Calculations on ZrTi$_{3}$GaAl$_{3}$ in Pm, No. 6 with AM05 (remark: doubtful: it includes the strain energy of another functional's geometry) yield an energy of mixing from Ti4GaAl3 and Zr4GaAl3 in the Pmmm structure of 19.66 meV/atom.